ζ′-Au₅Sn (biaxially strained by -4.5% in the (112̄0) plane, cell otherwise fixed) was studied in DFT (PBEsol) (remark: doubtful), where its energy relative to the unstrained cell equals 83.83 meV/atom.

Within r2SCAN meta-GGA, BaIrCu₂ in R3̄m is found to have an elastic constant C13 of 21.60 GPa, an elastic constant C33 of 116.9 GPa, an elastic constant C44 of 8.54 GPa and a Poisson's ratio (Hill average) of 0.353.

Within optB86b-vdW, Ca₂MgAuN in P4/mmm is found to have an energy of formation of -0.8 eV per atom.

Within SevenNet-0 (machine-learned potential), CsVCl6 in R-3m is found to have a volume of 32 Å³ per atom.

Within PET-OMat-S (machine-learned potential), V₂WO₈ in P1 (P1 site ordering, fraction of unlike pairs = 75%) is found to have a bulk modulus of 76 GPa.

Zr₃Cr₂C₂N₃ in I4mm was studied in revTPSS, where its net moment equals 0.5 μB per atom.

Within MGGAC, RhSn₂ in I4/mcm (+1% equibiaxial strain in (110)) is found to have a density of states within about 0.2 eV of the Fermi level of 0.388 states/eV per atom.

KTiCl3 in P63/mmc was studied in SCAN (remark: doubtful), where its net moment equals 0.2 μB per atom.